CrTiZr2Hf4N4 (Imm2) by r2SCAN (remark: doubtful: the cell and its end members may not have kept one structure) -> energy of mixing from Hf2ZrTiN2 and Hf2ZrCrN2 in the Amm2 structure 8.646 meV/atom